According to DFT-r2SCAN, the (10-14) surface plane of B4CScTi2 [P63/mmc, no. 194] has a surface energy per unit area of 3.00 J/m2.

At the DFT-r2SCAN level, HMoS [R3m, no. 160] shows a net magnetization of 0.00 μ_B/atom.